DFT results

low-density amorphous InGaZnO$_4$ (5.24 g/cm³), O atom (bonded to 1 In and 2 Ga; 2.98 Å from the defect) at an O vacancy (charge 0; the missing O was bonded to 2 Ga and 1 Zn; nearest metals Ga at 1.4 Å, Ga at 1.6 Å, Zn at 2.2 Å, Ga at 3.3 Å and In at 3.3 Å) by HSE06 on r2SCAN geometries (remark: such values missed their lab check; a learned potential made the glass) → C_Q (e²qQ/h) of ¹⁷O 3.98 MHz